Simulation summary

| crystal | case | method | remark | adsorption energy of the intact molecule, negative when bound [eV] |
|---|---|---|---|---|
| pristine W(110) | MoCl5 adsorbed on a full inhibitor layer of 1-hexyne (bound by BuCCH → C6H9* + ½ H2; 5.4 per nm²), less one molecule per cell,, 1.48 nm² surface unit cell | optB88-vdW//r2SCAN+rVV10 | not checked against measurements; the adsorbed precursor is ionized, so this holds only at about one per cell | -1.31 |
| amorphous Si3N4 with 4.3 NH2 and 4.3 NH per nm² | HfCl4 adsorbed on a full inhibitor layer of 1,2-ethanedithiol (bound by ethanedithiol + NH2* → C2H5S2* + NH3; 3.4 per nm²), less one molecule per cell,, 1.16 nm² cell | r2SCAN+rVV10 | not checked against measurements; one patch of a glass that a learned potential made; the reference layer relaxed to a lower form; the slab has a lower form | -1.23 |